Simulation summary

The P_{N}–H_{i} pair in wurtzite GaN [P63mc] (charge -1, Cs symmetry, local vibrational mode: the 3rd highest of 3) was studied in DFT (r2SCAN), where its harm. freq. equals 1222 cm^-1 and its harmonic vibrational frequency of the deuterated defect (H → D) equals 903 cm^-1.
Within RPBE ΔSCF on r2SCAN+rVV10 geometries, a surface Rh atom (bonded to 9 Rh, and to Al of the adsorbate; level with the adsorbate-free surface's top heavy atom; one of 2 alike) beside the adsorbed product of the step AlCl3 → AlCl2* + Cl* on bare Rh(111) (coverage 1.01 per nm²) (remark: its lab check passed, but had no case like this; the product may have lower forms) is found to have a Rh 3d5/2 core-electron binding energy (CEBE) from EF on a scale anchored to one measured line of 306.84 eV and a Rh 3d5/2 binding energy shift relative to the substrate peak of -0.38 eV.
A Ga atom (bonded to 4 O; to 5 O without the defect; 2.26 Å from the defect) at an O vacancy (charge 0; the missing O was bonded to 3 Ga; nearest metals Ga at 1.5 Å, Ga at 1.6 Å, Ga at 2.3 Å, In at 3.1 Å and Ga at 3.4 Å) in amorphous InGaO_x (In/Ga = 1/5) was studied in LAK on r2SCAN geometries (remark: such values missed their lab check; a learned potential made the glass), where its ⁷¹Ga quadrupole coupling C_Q (eQV_zz/h) equals 22.0 MHz.
The reaction Si-O + CH3OH → Si-OCH3 + H-O of one molecule with one Si-O bond in amorphous SiO2 (at one 1.61 Å bond picked as typical, with the attacked Si bonded to 4 O, and the leaving O to 2 Si at an angle of 158° to the bond) was studied in transition-state theory on r2SCAN+rVV10 (remark: not checked against measurements; a learned potential made the glass; may be several orders of magnitude too high; rough, as the saddle's unstable mode wasn't resolved; no tunnelling or back reaction), where its log₁₀ k (k in s⁻¹, from the reactant complex, 25 °C) equals -14.8 and its log10 of the rate in s⁻¹, normalized per bond, at the equilibrium gas loading for 1 bar and 25 °C equals -19.4.
The K_{In} defect in cubic In2O3 (In site with S6 symmetry, charge state -2, free-carrier scattering neglected, defect concentration 1 × 10²⁰ cm⁻³) was studied in PBEsol (partly with r2SCAN force constants) + T-matrix and Boltzmann transport (remark: the same calculation in r2SCAN missed its lab check on dopants that give free carriers; the defect's scattering is probably a little low; rough, as an atom is too loosely held to be harmonic), where its κ_lat(200 K) equals 18.1 W/(m·K), its κ_lat(400 K) equals 8.40 W/(m·K) and its κ_lat(600 K) equals 5.73 W/(m·K).
an added oxygen atom in amorphous Ta75Si25 (in one cell, at the most stable site, with nearby atoms Ta 2.11, Ta 2.11, Ta 2.14, Ta 2.16, Ta 2.16 Å away, without zero-point energy) was studied in RPBE on rescaled r2SCAN geometries (remark: not checked against measurements; the glass itself settled at a site, which makes this unsure; a learned potential made the glass), where its solution energy E_sol at the lowest-energy site (per atom, referenced to triplet O2 gas) equals -3.33 eV.
Within r2SCAN with semicore states, a Ga atom (bonded to 4 O at 1.79 to 1.90 Å) (the lower in coupling of 2 such) in low-density a-InGaZnO4 model with ρ = 5.24 g·cm⁻³ (sample 3, generated by quenching, no defect introduced) (remark: such values missed their lab check; a learned potential made the glass; the sign means little, as η is near 1) is found to have a ⁷¹Ga quadrupole coupling C_Q (eQV_zz/h) of 15.3 MHz.
oxygen vacancy near the a-Al2O3/a-SiO2 interface (3-coordinated site (all Al) in amorphous Al2O3, 3.7 Å away from interface 1) was studied in DFT (r2SCAN) (remark: one site in one model; includes a wider rearrangement of the stack; not converged with the cell's size; a lower structure may be missing; the same calculation in HSE06 missed its lab check), where its Hubbard U of the defect level, U_eff, with q = +1 as the middle charge state equals -1.67 eV.
MoO2Cl2* → MoO2Cl* + Cl* on O-precovered, Si-terminated tetragonal MoSi2(112) (7.3 O/nm²) (A = 1.24 nm²) was studied in r2SCAN+rVV10//rev-vdW-DF2 (remark: the same calculation in rev-vdW-DF2 missed its lab check on clean surfaces' barriers; the layer has a lower arrangement that the search missed; the surface itself rearranges; may include a further rebuilding of the surface), where its transition-state level on the energy profile, with the gas-phase reactant as zero equals -3.81 eV.
a single Rh atom on free-standing graphene with a six-atom hole (one ring) (at the relaxed adatom position) was studied in r2SCAN+rVV10 (remark: this method missed its lab check), where its absolute out-of-plane displacement from the sheet mid-plane equals 0.00 Å.
A C atom (in C6H18N3Zr; bonded to 3 H and N; one of 6 alike) of the adsorbed product of the step O-H* + Zr(NMe2)4 → O-Zr(NMe2)3* + HNMe2 on hydroxylated α-Al2O3(0001) termination with 15.3 μ-OH/nm² (θ = 0.73 nm⁻²) was studied in PBEsol ΔSCF on r2SCAN+rVV10 geometries (remark: not checked against measurements; the product may have lower forms), where its C 1s binding energy shift with respect to C bound to 3 H and one N in gas-phase TDMAZr equals -1.57 eV.
Within r2SCAN+rVV10, the reaction NH2* + PhCOOH → C7H5O2* + NH3 (PhCOOH = benzoic acid) on amorphous Si3N4 with 4.3 NH2 and 4.3 NH per nm² (1.16 nm² cell) (remark: its edge-sharing tetrahedra may be unusually reactive; one patch of a glass that a learned potential made; the slab has a lower form) is found to have an interatomic distance across the newly formed Si–O bond in the relaxed product of 1.67 Å.